Computed values

| compound | case | theory | remark | result |
|---|---|---|---|---|
| single Ti adatom on a freestanding 1T-PtSe2 monolayer | - | r2SCAN+rVV10 | the same atoms are lower as another defect; not checked against measurements | binding energy of the free neutral atom to the sheet (positive if bound) 5.01 eV |
| BH2Br* → BH2* + Br* on Mo(321) | - | harmonic transition-state theory on rev-vdW-DF2 | this method missed its lab check on barriers | log₁₀ of the forward rate constant kf (s⁻¹) at 200 °C 12.7; log₁₀ of the forward rate constant kf (s⁻¹) at 300 °C 12.7; log₁₀ of the forward rate constant kf (s⁻¹) at 400 °C 12.7; log10 of the reverse rate constant in s⁻¹ at 300 °C, per site at unit coverages -0.9; log10 of the reaction probability per gas-surface collision at 300 °C 0.0 |
| gaseous Si(iPr)3⁻ | singlet, anion of: triisopropylsilicon | ωB97X-D3(BJ) | - | Hirshfeld charge on Si -0.08 e; least positive Hirshfeld charge on one isopropyl ligand -0.31 e; most positive Hirshfeld charge on one isopropyl ligand -0.30 e |
| fluorite calcium fluoride | substitutional yttrium on the calcium site, atoms exchanged with reservoirs of the pure elements | r2SCAN with HSE06 band edges | not checked against measurements | defect formation energy at mid-gap -1.89 eV; favoured charge state with the Fermi energy at the middle of the band gap 1 e |
| the gas-phase dissociative ionization e⁻ + MoCl4(PMe3)2 → MoCl3(PMe3)2⁺ + Cl + 2 e⁻ | - | ωB97M-V//ωB97X-D3(BJ) | not checked against measurements | thermochemical threshold at 0 K 9.24 eV |
| bare (111) face of copper | MoO2Cl2 adsorbed on a full inhibitor layer of butanethiol (bound by BuSH → C4H9S* + ½ H2; 6.1 per nm²), less one molecule per cell,, 1.48 nm² surface unit cell, gas-phase pressure of 10 Pa | transition-state theory on optB88-vdW//r2SCAN+rVV10 | not checked against measurements; the inhibitors move aside, over an unknown barrier; with estimated vibrations | log10 θ_mol,eq (fractional, non-reactive) at 400 °C -6.4 |
| amorphous In-Ga-Zn-O (In:Ga:Zn = 2:1:1) | O atom (bonded to 2 In and 1 Ga; 3.24 Å from the defect) at an O vacancy (charge 0; the missing O was bonded to 1 In, 1 Ga and 1 Zn; nearest metals Ga at 1.4 Å, In at 1.8 Å, Zn at 2.0 Å, In at 3.6 Å and In at 3.8 Å) | r2SCAN meta-GGA | such values missed their lab check; a learned potential made the glass | C_Q (e²qQ/h) of ¹⁷O 4.91 MHz; EFG asymmetry parameter η 0.43 |
| interfacial Co in the Ir(111)/Ti-TiN(111) coincidence interface (Ti-terminated TiN) | solute coverage 1 atom per 1.02 nm², 16:13 coincidence cell, 13.9° rotation, TiN strained 0.8% and 0.8% | r2SCAN meta-GGA | this method missed its lab check; an idealized interface, with no sites tried inside the TiN; the conductor would break within itself first | Rice-Wang change in cleavage work per impurity atom (negative when embrittling), impurity left on the TiN side of the cleaved interface 0.73 eV; areal change in work of separation caused by the solute (negative if embrittling), solute on the TiN fracture surface 0.11 J m⁻² |
| gas-phase dissociative electron attachment e⁻ + AlH2(NMe3) → AlH2⁻ + NMe3 | - | CCSD(T)//ωB97X-D3(BJ) | not checked against measurements | thermochemical threshold at 0 K 0.13 eV |
| InGaZnO4 (amorphous, low density, 4.75 g/cm³) | Ga atom (neighbours O at 1.82, 1.88 and 1.91 Å; H at 1.55 Å; nearest metal Zn at 2.96 Å; 1.55 Å from the defect) at an O vacancy holding one H (charge -1; as H on metal; the missing O was bonded to 2 In and 1 Ga; nearest metals Ga at 1.7 Å, In at 2.6 Å, Ga at 3.2 Å, Zn at 3.3 Å and In at 3.5 Å) | LAK on r2SCAN geometries | such values missed their lab check; a learned potential made the glass; it may ionize in a larger cell; metals trap two of the electrons, and in HSE06 such forms are almost never as stable as charge +1 | ⁷¹Ga quadrupolar coupling constant C_Q -26.7 MHz; EFG asymmetry parameter η 0.10 |
| O (interstitial) at the Al3Sc/TiN coincidence interface ((111)∥(111), Ti-terminated TiN) | solute coverage 1 atom per 0.87 nm², 1:4 coincidence cell, 0° rotation, TiN strained -3.4% and -3.4% | r2SCAN meta-GGA | not checked against measurements; an idealized interface, with no sites tried inside the TiN; the conductor would break within itself first | free-surface segregation energy from an interstitial site in bulk Al3Sc (negative if bound), solute on the Al3Sc fracture surface -1.67 eV |
| α-cristobalite SiO2(101) slab bearing 4.9 single silanols (≡Si-OH) per square nanometer of surface | band of the torsion of OH bonded to Si (mixed with the rock of CH3 bonded to N; the highest in wavenumber of 3 such; one mode per cell) at the reacting site after the step O-H* + SiMe2(NMe2)2 → O-SiMe(NMe2)2* + CH4, cell covering 1.6 square nanometres | r2SCAN+rVV10 | such values missed their lab check in r2SCAN+rVV10; the product may have lower forms | wave number (harmonic) 1007 cm^-1 |